Computed values

crystal; case; functional; remark; initial-state component of the Ga 2p CLS vs. the same atom in the defect-free cell [eV]; core-hole screening contribution to the Ga 2p shift with respect to the same atom in the absence of the defect [eV]
SiO2 layer on the (1-100) surface of GaN; "Ga atom (bonded to 3 N at 2.00 to 2.01 Å; 0.0 Å from the defect's centre; 0.7 Å into the GaN from the interface) at a Ga dangling bond (backed by three N) (charge 0; spin moment 1 μB; 0.7 Å into the GaN from the interface) in a stack"; PBEsol ΔSCF on HSE06 geometries; "atoms' shifts narrowly missed their lab check; one small model of the interface"; 0.19; -0.13
Al2O3 on GaN(0001); "Ga atom (bonded to 4 N at 1.85 to 1.98 Å; 3.1 Å from the defect's centre; 4.2 Å into the GaN from the interface at the N face (000-1) of GaN) at a Ga vacancy (charge -2; spin moment 1 μB; 4.2 Å into the GaN from the interface at the N face (000-1) of GaN) in a stack"; PBEsol ΔSCF on HSE06 geometries; "atoms' shifts narrowly missed their lab check; one small model of the interface; the glass has partly ordered"; -0.94; -0.09